Calculated properties

Formula; Symmetry; Functional; Volume [Å³/atom]
tetragonal Al2Cu2PtNiHf2; P-4m2, tetragonal; r2SCAN meta-GGA; 14.9